First-principles data

## clean wurtzite ZnO(10-10), ordered monolayer of the thiol C7H8S (R-SH → RS* + H*, R = benzyl, H* on a surface anion), Γ = 2.39 molecules nm⁻², 2/cell
BEEF-vdW on rev-vdW-DF2 geometries results
remark: this kind of calculation missed its lab check; such changes were mostly too negative
work function shift ΔΦ on coating (vacuum-level step, excluding band bending): -0.94 eV

## bare rutile TiO2(110), ordered monolayer of the thiol C11H22S (R-SH → RS* + H*, R = undec-10-enyl, H* on a surface anion), 2.61 molecules per nm², 1 per cell
r2SCAN+rVV10 on rev-vdW-DF2 geometries results
remark: this kind of calculation missed its lab check; sensitive to the slab's thickness; such changes were mostly too negative; protons moved, so the layer isn't quite the equation's product
work function shift ΔΦ on coating (vacuum-level step, excluding band bending): -1.23 eV

## 4H-SiC(0001), with one OH on each top Si atom, ordered monolayer of the silanetriol C7H10O3Si (O-H* + R-Si(OH)3 → O-Si(OH)2R* + H2O, R = benzyl), Γ = 3.49 molecules nm⁻², 2/cell
optB88-vdW on rev-vdW-DF2 geometries results
remark: this kind of calculation missed its lab check; on the hexagonally stacked one of this polytype's two terraces; such changes were mostly too negative; the silanes aren't cross-linked; the uncoated slab has two close forms, which differ in work function
work function shift ΔΦ on coating (vacuum-level step, excluding band bending): 0.65 eV

## clean Ta(110) single-crystal surface, ordered monolayer of the carboxylic acid C3H6O2 (R-COOH → RCOO* + ½ H2, R = ethyl), Γ = 3.72 molecules nm⁻², 2/cell
r2SCAN+rVV10 on rev-vdW-DF2 geometries results
remark: this kind of calculation missed its lab check; such changes were mostly too negative; a carboxylate has bent over, and binds through its carbon too
WF shift vs. uncoated substrate: -1.55 eV

## clean Pt(111) single-crystal surface, ordered monolayer of the amine C8H19N (R-NH2 → RNH2*, R = octyl), Γ = 5 molecules nm⁻², 1/cell
BEEF-vdW on rev-vdW-DF2 geometries results
remark: this kind of calculation missed its lab check; such changes were mostly too negative
WF shift vs. uncoated substrate: -3.64 eV

## bare (10-10)-oriented AlN surface, ordered monolayer of the sulfonic acid C4H10O3S (R-SO3H → RSO3* + H*, R = butyl, H* on a surface anion), Γ = 2.59 molecules nm⁻², 2/cell
optB88-vdW on rev-vdW-DF2 geometries results
remark: this kind of calculation missed its lab check; such changes were mostly too negative
work function shift ΔΦ on coating (vacuum-level step, excluding band bending): -0.37 eV

## bare Cu(100), ordered monolayer of the alcohol C12H26O (R-OH → RO* + ½ H2, R = dodecyl), 5.26 molecules per nm², 2 per cell
BEEF-vdW on rev-vdW-DF2 geometries results
remark: this kind of calculation missed its lab check; such changes were mostly too negative
WF shift vs. uncoated substrate: -1.06 eV

## bare Ni(111), ordered monolayer of the carboxylic acid C12H24O2 (R-COOH → RCOO* + ½ H2, R = undecyl), 3.85 molecules per nm², 1 per cell
r2SCAN+rVV10 on rev-vdW-DF2 geometries results
remark: this kind of calculation missed its lab check; such changes were mostly too negative
WF shift vs. uncoated substrate: -1.16 eV